## Al1 B1 In2 Sb4 (Pmm2, No. 25)
PBEsol results
calculated gap between filled and empty levels: 0.000 eV

## Ga1 Mg1 Ru1(110) (I4mm, No. 107), slab thickness = 9.0 Å
LDA results
work function: 4.48 eV